Simulation summary

* clean Pt(111) surface, one impact of a neutral 6.8 eV Xe atom, incident at 45° from the normal, on a line that passes 1.17 Å from Pt at the top and 1.94 Å from Pt at the top, slab at 0 K, depths below the host's highest atom, negative above it: r2SCAN molecular dynamics (remark: one trajectory, not a mean) kinetic energy of the slab (at 119.8 fs) 0.92 eV, kinetic energy of the slab (at 143.7 fs) 1.88 eV, kinetic energy of the slab (at 201.3 fs) 1.25 eV, kinetic energy of the slab (at 256.4 fs) 1.09 eV, kinetic energy of the slab (at 284.1 fs) 1.13 eV, kinetic energy of the slab (at 339.7 fs) 1.51 eV
* bare W(100), one impact of a neutral 8 eV He atom, incident along the normal, on a line that passes 1.81 Å from W at the top and 1.89 Å from W at the top, slab at 0 K, depths below the host's highest atom, negative above it: r2SCAN molecular dynamics (remark: one trajectory, not a mean) kinetic energy of the slab (at 111.9 fs) 0.62 eV